Calculated properties

Formula; Space group; Case; Functional; Remark; Result
gas-phase insertion SiH(N(CH3)2)3 + GeH2 → CH3N(CH3)Si(GeH3)(N(CH3)2)N(CH3)CH3; -; -; PW6B95-D3(BJ)//ωB97X-D3(BJ); -; reaction enthalpy at 298 K -168.3 kJ/mol
clean GaN(10-10) surface; -; ordered monolayer of the sulfonic acid C12H26O3S (R-SO3H → RSO3* + H*, R = dodecyl, H* on a surface anion); optB88-vdW on rev-vdW-DF2 geometries; "not checked against measurements; a small difference, which magnifies errors"; "reaction energy per added molecule (on going from 2.43 to 3.04 per nm², negative if favourable) -5.6 eV; reaction energy per added molecule (on going from 3.04 to 4.06 per nm², negative if favourable) -4.0 eV"
(50-53) twin boundary in WC-type TaN; -; -; DFT (r2SCAN); not checked against measurements; work of cleaving the perfect crystal on the boundary's planes 6.34 J/m²
ZrO2:(La,Ta) in the polar Pca2₁ phase, on 6.25% and 6.25% of cation sites respectively; -; (001)-oriented film at 0% epitaxial strain, biaxial, one Zr28La2Ta2O64 special quasirandom structure, uniform switching in which polar layers become spacers and vice versa; DFT (r2SCAN); "the same calculation in r2SCAN+rVV10 missed its lab check; real films switch at far lower fields"; "intrinsic coercive field from the path's steepest slope (forward) 6.8 MV/cm; intrinsic coercive field from the path's steepest slope (backward) 7.4 MV/cm"
amorphous Ta2O5 surface with OH at an areal density of 4.7 nm⁻²; -; "surface O atom (bonded to 2 Ta, and to Al of the adsorbate; 1.9 Å below the adsorbate-free surface's top heavy atom) beside the adsorbed product of the step O-H* + AlMe2Cl → O-AlMeCl* + CH4, at a coverage of 0.79/nm²"; PBEsol ΔSCF on r2SCAN+rVV10 geometries; "its lab check passed, but had no case like this; one small patch, and a learned potential made the glass; the surface is metastable, as it has a lower form; the product may have lower forms"; "core-level O 1s binding energy (from the vacuum level of the adsorbate-free surface, calibrated to one measured line) 535.33 eV; core-level O 1s binding-energy shift (relative to the substrate's own line) -0.01 eV"
Al diffusion along the Σ3 (112)[1-10] symmetric tilt grain boundary in bcc Mo; -; -; DFT (r2SCAN); this method missed its lab check; "activation energy including any defect formation (along [1-10]) 4.09 eV; activation energy including any defect formation (along [11-1]) 3.86 eV; activation energy in the easiest direction minus the bulk's -0.59 eV; activation energy in the easiest direction minus the bulk's, plus the segregation energy -0.62 eV"
reconstructed clean C54-TiSi2(001) after adsorption of 5.1 I per nm²; -; A = 1.57 nm² per surface cell; r2SCAN+rVV10; a rebuilt layer, which a real surface needn't reach; "mean Bader charge before the modification (surface Ti bonded to 1 I of the added atoms) 1.25 e; mean Bader charge after the modification (surface Ti bonded to 1 I of the added atoms) 1.35 e; mean length of the intact back bonds to Si, Ti before the modification (surface Ti bonded to 1 I of the added atoms) 2.634 Å; mean length of the intact back bonds to Si, Ti after the modification (surface Ti bonded to 1 I of the added atoms) 2.746 Å"
BP; F-43m, No. 216; [111] tensile deformation with full transverse and shear relaxation; DFT (r2SCAN); -; "true tensile stress (at 15% tensile strain) 36.4 GPa; true tensile stress (at 17.5% tensile strain) 35.6 GPa"
hexagonal La2O3; -; Zr_La–N_O pair, lowest-energy structure taken separately for each charge; DD-r2SCAN; not checked against measurements; "relaxation volume (charge +3, Fermi level at the valence band top) 3.7 Å³; relaxation volume (charge +3, Fermi level at the conduction band bottom) 5.2 Å³"
baddeleyite-type HfO2; -; Cu_i–Al_Hf pair, charge +3, spin 1/2, about C1 symmetry, nucleus: Hf with 7 O at 2.02 to 2.21 Å, 2.18 Å from the atom with the most spin; hybrid DFT (HSE06); the isotropic part lacks core polarization; "principal ¹⁷⁷Hf hyperfine value (smallest in size) -15.2 MHz; principal ¹⁷⁷Hf hyperfine value (middle in size) -16.5 MHz; principal ¹⁷⁷Hf hyperfine value (largest in size) -17.8 MHz"
cluster of 2 Bi atoms on the bare InP(110) surface; -; adsorbed without reacting with the surface; DFT-PBEsol; the same calculation in r2SCAN+rVV10 missed its lab check; energy of the heaped or upright form less the flat-lying form 1.16 eV
interstitial oxygen near the interface between amorphous Al2O3 and the underlying amorphous InGaZn4O7; -; on the a-InGaZn4O7 side, 6.4 Å from interface 2, bonds to In: 3 at charge 0, 3 at charge -2; DFT (r2SCAN); "one site in one model; shallow levels aren't counted; includes a wider rearrangement of the stack; the defect moves or rebonds away from this site; its depth differs with its charge"; "stable charge with the Fermi level at the VBM of amorphous InGaZn4O7 0.00 e; stable charge with the Fermi level at the CBM of amorphous InGaZn4O7 -2 e"
reaction Rh(acac)(CO)2* → Rh(CH3C(O)CHC(CH2)O)(CO)2* + H* on Rh(100); -; acac: acetylacetonate; optB88-vdW//rev-vdW-DF2; the same calculation in rev-vdW-DF2 missed its lab check; "activation barrier from the adsorbed reactant 0.53 eV; energy of the transition state relative to the gas-phase reactant -3.47 eV"
RuSi; Pm-3m, No. 221; vacancy-mediated migration of chromium, occupying the Si lattice site, associated with a missing Si atom; DFT (r2SCAN); not checked against measurements; solute-vacancy binding energy (positive if they attract) -0.04 eV
V_O with added F near the a-SiO2/a-InGaZnO4 interface (model 2); -; 1.3 Å deep in a-InGaZnO4, measured from interface 2; DFT (r2SCAN); "one site in one model; a lower structure may be missing; not checked against measurements"; binding energy (positive if bound) relative to interstitial F 7.0 Å into the amorphous InGaZnO4 (Fermi level at the VBM of amorphous InGaZnO4) 1.83 eV
initially bare Ag(111), after adsorbing 13.9 S per nm²; -; reaction 1/2 S2(g) → S(surface), 0.86 nm² cell; rev-vdW-DF2//r2SCAN+rVV10; "r2SCAN+rVV10 missed its lab check; a rebuilt layer, which a real surface needn't reach"; "mean reaction energy (from zero up to this coverage) -0.96 eV; mean reaction energy (from 10.4 per nm² up to this coverage) -0.63 eV"